First-principles data

According to DD-PBE0, an O vacancy holding one H in amorphous InGaZnO4 of low density (5.24 g/cm³) (mean over sites) (remark: a learned potential made the glass; not checked against measurements; some of its traps are shallow in r2SCAN, and may ionise in a larger cell) has a (+1/−1) CTL below the CBM of 0.06 eV and a +1/-1 defect level depth below the conduction band edge (positive = below EC), after any hop to a lower-energy site in each charge state of -0.08 eV.